{"formula": "additional calcium atom in an amorphous Si-rich SiN:H matrix with 13 atomic percent hydrogen", "case": "q = 0, ensemble mean over amorphous models, lowest-energy site in each", "xc": "HSE06 on r2SCAN geometries", "remark": "not checked against measurements; the glass is a bond-switching model", "solution energy relative to a free Ca atom [eV]": -2.66}